Au₂Pd₄Ti in C2/m, 197Au Mössbauer resonance by DFT (r2SCAN) -> Mössbauer quadrupole splitting of gold 0.71 mm/s, electric field gradient V_zz at Au 6.55 ×10²¹ V/m², EFG asymmetry (Au) 0.34
Ba3SrSb2O9 in P-1, W on Sb's site, site 2i at 0.31 0.65 0.34, in the growth that favours it most by r2SCAN with HSE06 band edges -> formation energy at the VBM for charge state +1 -2.78 eV, formation energy at the VBM for charge state -1 5.17 eV
Ta2MoAu in P4/mmm by DFT (r2SCAN) -> electric field gradient V_zz at Au -13.1 ×10²¹ V/m², EFG asymmetry (Au) 0.00, magnitude of the Au quadrupole coupling constant 173 MHz, highest NQR transition frequency for Au 86.6 MHz
BiInSe₃ in R3m, In-site Fe (FeIn) by hybrid DFT (HSE06) -> transition level ε(-/0) measured from the VBM 0.27 eV, transition level ε(-/0) measured down from the CBM 0.95 eV
ClNiO₃Sr₂ in P4/nmm by DFT (r2SCAN) -> spin wave stiffness D 184 meV Å², exchange stiffness coefficient 0.68 pJ/m
Fe₂Ga₅Ti₄ in P2/m by r2SCAN+SOC -> Fe orbital moment for magnetization along the b axis 0.031 μ_B, iron orbital moment m_orb for the [1 0 −0.43] spin direction 0.032 μ_B
Sr3In5 in Cmcm by r2SCAN+SOC (remark: The undoped crystal's own electrons and holes change the coefficient by 10 μV/K or more up to 10²¹ per cm³ at 300 K, up to 10²¹ at 600 K and up to 10²¹ at 900 K, and the second set's often at heavier doping and lower temperature too. Those values hang on the overlap, and on giving electrons and holes the same relaxation time. r2SCAN can close a real gap. HSE06 gives these bands no gap) -> thermopower S (undoped, c direction, 300 K) 12 uV/K
BaNbO₆Sb in P3̄1c, Sb-site W (WSb) by r2SCAN with HSE06 band edges (remark: further charges may be stable) -> transition level ε(0/+) measured from the VBM 3.48 eV, transition level ε(0/+) measured down from the CBM 0.73 eV
Mg4NiIrIn2 in P-6m2 by DFT (r2SCAN) -> electric field gradient V_zz at Ir -1.41 ×10²¹ V/m², EFG asymmetry (Ir) 0.00
Fe₄Ga₄La₃ in I4̄3m by r2SCAN+SOC -> magnetic anisotropy constant K 0.16 MJ/m³, magnetocrystalline energy 0.057 meV per magnetic atom
BiGeO₆Te in P3̄1c by DFT (r2SCAN) -> electron occupation of the 6s subshell per bismuth atom 1.9, band center ε_6s − E_VBM of occupied Bi states -10.17 eV, electron occupation of the 6p subshell per bismuth atom 1.2, band center ε_6p − E_VBM of occupied Bi states -5.85 eV, electron occupation of the 4s subshell per germanium atom 0.6, band center ε_4s − E_VBM of occupied Ge states -9.73 eV
monoclinic HfO2 in P21/c, interstitial H next to interstitial O by hybrid DFT (HSE06) -> metastable transition level ε(2+/3+) measured from the VBM 0.77 eV, metastable transition level ε(2+/3+) measured down from the CBM 4.95 eV, metastable transition level ε(+/2+) measured from the VBM 0.57 eV, metastable transition level ε(+/2+) measured down from the CBM 5.15 eV, metastable transition level ε(0/+) measured from the VBM 2.52 eV, metastable transition level ε(0/+) measured down from the CBM 3.20 eV
NbSbO4 in Pna21, Ni on Nb's site, in the growth that favours it most by r2SCAN with HSE06 band edges (remark: further charges may be stable) -> formation energy with the Fermi level at midgap 1.89 eV
IrRu₂W in Ama2, 193Ir Mössbauer resonance by DFT (r2SCAN) -> Mössbauer quadrupole splitting of iridium -1.36 mm/s, electric field gradient V_zz at Ir -8.69 ×10²¹ V/m², EFG asymmetry (Ir) 0.33
orthorhombic Nb₅B₆(010)/cubic YAg(100) stack by r2SCAN+rVV10 -> separation work 3.08 J m⁻²
CoNdSi in P4/nmm by DFT (r2SCAN) (remark: The state that began with all its spins parallel has moments of quite other sizes, and lies 10 meV per spin above this order in r2SCAN, which is far less than in the model. So its spins don't follow the model, and none of these values can be relied on) -> AFM transition temperature T_N with 4f local moments omitted 52 K, MFA critical temperature neglecting the 4f magnetic moments 81 K, Curie–Weiss temperature excluding 4f moments -106 K, energy span of the magnon dispersion 428 meV, maximum magnon velocity 110 km s⁻¹, magnon velocity (minimum) 55 km s⁻¹
ML ZrSe₃/1T-TaSe₂ interface by r2SCAN+rVV10 -> sheet-induced vacuum level shift -0.077 eV
Cs₂Ge₃Te₈Zn in P2₁2₁2₁, on the r2SCAN+rVV10 structure by G0W0 and the Wannier-Mott model, for the lowest exciton, which may be dark or indirect (remark: with the binding by the Wannier–Mott model) -> calculated optical band gap energy 1.35 eV; vs lab value: band gap 1.07 eV (orthorhombic)
BaZrO3 in R-3c, Nb on Zr's site by r2SCAN with HSE06 band edges (remark: further charges may be stable) -> emission linewidth at 300 K for hole capture by the 0 charge state 0.68 eV
Cl₄O₂OsRb₂ in I4/mmm by r2SCAN+rVV10 -> electric field gradient V_zz at Os -68.1 ×10²¹ V/m², EFG asymmetry (Os) 0.00
Cu2MoTe4 in I-42m, electrons by HSE06+SOC -> Seebeck coefficient at 900 K and a carrier concentration of 1e+18 cm⁻³ 104 uV/K, Seebeck coefficient at 900 K and a carrier concentration of 1e+19 cm⁻³ -424 uV/K, Seebeck coefficient at 900 K and a carrier concentration of 1e+20 cm⁻³ -369 uV/K, Seebeck coefficient at 900 K and a carrier concentration of 1e+21 cm⁻³ -190 uV/K
TiF2 in Pc by r2SCAN+U+rVV10 -> conduction-band mass along the layers 1.5 m₀, electron density-of-states effective mass 5.1 m₀, effective density of states at the conduction band edge at 300 K 2.9e+20 per cm³, ΔE to next CB (same spin) 0.69 eV, valence-band hole effective mass 3.6 m₀, effective mass of holes within the layers 2.4 m₀
calcite-type BFeO₃ in R3̄c by r2SCAN+SOC -> magnetic anisotropy constant K -0.12 MJ/m³, magnetocrystalline energy -0.033 meV per magnetic atom
YAsS3 in Ama2 by r2SCAN+rVV10 -> Y rms displacement from equilibrium along a, ⟨u_a²⟩^(1/2), at 298 K 0.097 Å, r.m.s. amplitude of vibration of yttrium parallel to the b axis at 298 K 0.110 Å, rms vibrational amplitude of yttrium in the c direction at 298 K 0.113 Å, As rms displacement from equilibrium along a, ⟨u_a²⟩^(1/2), at 298 K 0.120 Å, r.m.s. amplitude of vibration of arsenic parallel to the b axis at 298 K 0.113 Å, rms vibrational amplitude of arsenic in the c direction at 298 K 0.141 Å
PbBi4Te7 in P-3m1, holes by HSE06+SOC -> Seebeck coefficient at 300 K and a carrier concentration of 1e+21 cm⁻³ 19 uV/K
CuIn₃K₂Se₆ in C2/c, on the r2SCAN+rVV10 structure by G₀W₀@r2SCAN -> calculated direct band gap 2.09 eV
Y2Cu2O2TeSe in P4mm by HSE06+SOC -> S_undoped(900 K) -172 uV/K
Ga₄IrSr₂Zn₃ in P4̄m2, 193Ir Mössbauer resonance by DFT (r2SCAN) -> Mössbauer quadrupole splitting of iridium -1.11 mm/s, electric field gradient V_zz at Ir -7.23 ×10²¹ V/m², EFG asymmetry (Ir) 0.00
Mn₃Ni₁₂Ta in P4/mmm by r2SCAN+SOC -> magnetic anisotropy constant K -0.053 MJ/m³, magnetocrystalline energy -0.0060 meV per magnetic atom
AlNbO₈Sr₄ in P2₁/c, Nb-site Ni (NiNb), in the growth that favours it most by r2SCAN with HSE06 band edges -> formation energy with the Fermi level at midgap 0.01 eV
HfO₂(100) [Pca2₁]/rhombohedral GeSb₂Te₄(0001) junction by r2SCAN+rVV10 with HSE06 band edges (remark: this method missed its lab check) -> conduction band offset ΔE_c (positive if lower in GeSb₂Te₄) 2.62 eV
As₂CaFeRh in I4̄m2 by r2SCAN+SOC -> magnetic anisotropy constant K 0.31 MJ/m³, magnetocrystalline energy 0.18 meV per magnetic atom